Calculated properties

At the r²SCAN level, CoRhGe (space group Cmcm, no. 63) shows a largest atom-resolved magnetic moment of 1.68 μ_B, a saturation magnetisation μ_0M_s of 0.00 T, a magnitude of the spin polarization at the Fermi level of 0.00 % and an energy of the lowest non-ferromagnetic order relative to the ferromagnetic state of -54 meV per magnetic atom. According to r²SCAN, Mn2VS4 (space group P-1, no. 2) has a largest atom-resolved magnetic moment of 4.19 μ_B, a saturation magnetisation μ_0M_s of 0.00 T and an energy of the lowest non-ferromagnetic order relative to the ferromagnetic state of -71 meV per magnetic atom. According to r2SCAN+rVV10, Mn3InGaAs4 (space group Cmmm, no. 65) has a largest atom-resolved magnetic moment of 3.45 μ_B, a saturation magnetisation μ_0M_s of 0.21 T, a magnitude of the spin polarization at the Fermi level of 2 % and an energy of the lowest non-ferromagnetic order relative to the ferromagnetic state of -17 meV per magnetic atom. According to r2SCAN+U, AlMo3O6 (space group R-3, no. 148) has a largest atom-resolved magnetic moment of 1.72 μ_B, a saturation magnetisation μ_0M_s of 0.00 T and an energy of the lowest non-ferromagnetic order relative to the ferromagnetic state of -317 meV per magnetic atom. According to r2SCAN+rVV10, Mn3CoSb5 (space group Cmc21) (remark: the magnetic order is undecided) has a largest atom-resolved magnetic moment of 3.76 μ_B, a saturation magnetisation μ_0M_s of 0.00 T, a magnitude of the spin polarization at the Fermi level of 0.00 % and an energy of the lowest non-ferromagnetic order relative to the ferromagnetic state of 0.0 meV per magnetic atom. At the r²SCAN level, Ni2MnTe2 (space group P-3m1, no. 164) shows a largest atom-resolved magnetic moment of 4.28 μ_B, a saturation magnetisation μ_0M_s of 0.42 T, a magnitude of the spin polarization at the Fermi level of 48 % and an energy of the lowest non-ferromagnetic order relative to the ferromagnetic state of 36 meV per magnetic atom. At the r²SCAN level, TiNb3Fe4Al16 (space group P4/mmm) (remark: the magnetic order is undecided) shows a largest atom-resolved magnetic moment of 2.44 μ_B, a saturation magnetisation μ_0M_s of 0.28 T, a magnitude of the spin polarization at the Fermi level of 42 % and an energy of the lowest non-ferromagnetic order relative to the ferromagnetic state of -1 meV per magnetic atom. According to r²SCAN, TaWFe6 (space group R-3m) has a largest atom-resolved magnetic moment of 2.56 μ_B, a saturation magnetisation μ_0M_s of 1.53 T, a magnitude of the spin polarization at the Fermi level of 9 % and an energy of the lowest non-ferromagnetic order relative to the ferromagnetic state of 7 meV per magnetic atom. According to r²SCAN, ScTi2Mn (space group F-43m, no. 216) has a largest atom-resolved magnetic moment of 3.94 μ_B, a saturation magnetisation μ_0M_s of 0.03 T, a magnitude of the spin polarization at the Fermi level of 53 % and an energy of the lowest non-ferromagnetic order relative to the ferromagnetic state of -289 meV per magnetic atom. At the r²SCAN level, Nb2FeCo (space group C2/m, no. 12) (remark: the magnetic order is undecided) shows a largest atom-resolved magnetic moment of 2.77 μ_B, a saturation magnetisation μ_0M_s of 0.43 T, a magnitude of the spin polarization at the Fermi level of 17 % and an energy of the lowest non-ferromagnetic order relative to the ferromagnetic state of -5 meV per magnetic atom. According to r2SCAN+rVV10, K16LiMgV8Mn6H48 (space group Fm-3m, no. 225) has a largest atom-resolved magnetic moment of 3.56 μ_B, a saturation magnetisation μ_0M_s of 0.50 T, a magnitude of the spin polarization at the Fermi level of 100 % and an energy of the lowest non-ferromagnetic order relative to the ferromagnetic state of -33 meV per magnetic atom. According to r²SCAN, ScMn2Al (space group I4/mmm, no. 139) has a largest atom-resolved magnetic moment of 3.67 μ_B, a saturation magnetisation μ_0M_s of 0.00 T, a magnitude of the spin polarization at the Fermi level of 0.00 % and an energy of the lowest non-ferromagnetic order relative to the ferromagnetic state of -96 meV per magnetic atom. According to r²SCAN, Li8LuScTi4Te13 (space group P3m1) (remark: the magnetic order is undecided) has a largest atom-resolved magnetic moment of 1.04 μ_B, a saturation magnetisation μ_0M_s of 0.07 T, a magnitude of the spin polarization at the Fermi level of 84 % and an energy of the lowest non-ferromagnetic order relative to the ferromagnetic state of 0.0 meV per magnetic atom. At the r2SCAN+U+rVV10 level, CrVF8 (space group P-1) shows a largest atom-resolved magnetic moment of 2.38 μ_B, a saturation magnetisation μ_0M_s of 0.00 T and an energy of the lowest non-ferromagnetic order relative to the ferromagnetic state of -6 meV per magnetic atom. At the r2SCAN+U level, titanium sesquioxide (Ti2O3) (space group C2/c, no. 15) shows a largest atom-resolved magnetic moment of 0.63 μ_B, a saturation magnetisation μ_0M_s of 0.00 T and an energy of the lowest non-ferromagnetic order relative to the ferromagnetic state of -56 meV per magnetic atom. At the r2SCAN+rVV10 level, PbF3 (space group Fm-3m, no. 225) shows a largest atom-resolved magnetic moment of 0.21 μ_B, a saturation magnetisation μ_0M_s of 0.22 T, a magnitude of the spin polarization at the Fermi level of 76 % and an energy of the lowest non-ferromagnetic order relative to the ferromagnetic state of 18 meV per magnetic atom. According to r2SCAN+U+rVV10, CoTa2O7 (space group P-1) has a largest atom-resolved magnetic moment of 1.03 μ_B, a saturation magnetisation μ_0M_s of 0.00 T and an energy of the lowest non-ferromagnetic order relative to the ferromagnetic state of -17 meV per magnetic atom. According to r2SCAN+rVV10, CoMnSe3 (space group Pca21, no. 29) has a largest atom-resolved magnetic moment of 3.68 μ_B, a saturation magnetisation μ_0M_s of 0.52 T, a magnitude of the spin polarization at the Fermi level of 99 % and an energy of the lowest non-ferromagnetic order relative to the ferromagnetic state of 27 meV per magnetic atom. According to r²SCAN, Mn3Al2B (space group P4132, no. 213) has a largest atom-resolved magnetic moment of 2.58 μ_B, a saturation magnetisation μ_0M_s of 1.25 T, a magnitude of the spin polarization at the Fermi level of 10 % and an energy of the lowest non-ferromagnetic order relative to the ferromagnetic state of 6 meV per magnetic atom. According to r²SCAN, Ga2RuO6 (space group P-31m, no. 162) has a largest atom-resolved magnetic moment of 1.13 μ_B, a saturation magnetisation μ_0M_s of 0.26 T, a magnitude of the spin polarization at the Fermi level of 100 % and an energy of the lowest non-ferromagnetic order relative to the ferromagnetic state of 13 meV per magnetic atom. According to r2SCAN+rVV10, Rb2PdCr2Te4 (space group P42/nnm) has a largest atom-resolved magnetic moment of 3.41 μ_B, a saturation magnetisation μ_0M_s of 0.25 T, a magnitude of the spin polarization at the Fermi level of 100 % and an energy of the lowest non-ferromagnetic order relative to the ferromagnetic state of 15 meV per magnetic atom. At the r2SCAN+U level, FeGaRh2O6 (space group R3, no. 146) (remark: the magnetic order is undecided) shows a largest atom-resolved magnetic moment of 3.93 μ_B, a saturation magnetisation μ_0M_s of 0.57 T and an energy of the lowest non-ferromagnetic order relative to the ferromagnetic state of 0.0 meV per magnetic atom. At the r²SCAN level, LiFeCo2 (space group P4/mmm, no. 123) shows a largest atom-resolved magnetic moment of 2.93 μ_B, a saturation magnetisation μ_0M_s of 1.60 T, a magnitude of the spin polarization at the Fermi level of 61 % and an energy of the lowest non-ferromagnetic order relative to the ferromagnetic state of 112 meV per magnetic atom. According to r²SCAN, NaCa2Se (space group R-3m, no. 166) has a largest atom-resolved magnetic moment of 0.05 μ_B, a saturation magnetisation μ_0M_s of 0.01 T and a magnitude of the spin polarization at the Fermi level of 3 %.